formula, symmetry, method, relative energy of the PbFCl-type form [meV per atom]
half-Heusler ScPtSb, -, DFT-r2SCAN, 350
half-Heusler TiRhSb, F-43m, DFT-r2SCAN, 261